When Np₃Zr₃Ru₄Bi₂ in P4/mmm, No. 123 is calculated with DFT-PBE, the enthalpy of formation is -0.3 eV atom⁻¹.
When K2BaTa2O7 in I4mm is calculated with DFT-r2SCAN, the modulus of rigidity is 70 GPa and the elastic modulus is 178 GPa.
We ran r²SCAN+rVV10 on RbAgBr₃ in Pm3̄m, No. 221 and found that its density ρ is 4.75 g/cc, its energy above the convex hull of competing phases is -16 meV/atom, its energy of cohesion is 2.72 eV atom⁻¹ and its DOS(EF) is 0.26 per eV per atom.
When KBa₄Bi₃O in I4/mcm, No. 140 is calculated with r²SCAN+rVV10, the calculated band gap is 1.1 eV.
We ran DFT-r2SCAN on NiHg in Pm3̄m, No. 221 and found that its density ρ is 14.31 g/cc, its energy of cohesion is 2.33 eV atom⁻¹ and its DOS(EF) is 0.58 per eV per atom. Measurements on NiHg (AuCu (L1_0) type, P4/mmm) find a density of 15.4 g/cm³ (X-ray density, X-ray diffraction).
We ran r²SCAN+rVV10 on AuMo2S4Cl in Pmm2 and found that its modulus of rigidity is 21 GPa and its elastic modulus is 54 GPa.
When Rb₂As₃ in Fmmm, No. 69 is calculated with DFT-r2SCAN, the optical dielectric constant calculated with r2SCAN is 5.22.
We ran DFT-r2SCAN on Al3B2P4O16(PO4) in C2 and found that its magnetic moment is 0.0 μ_B/atom.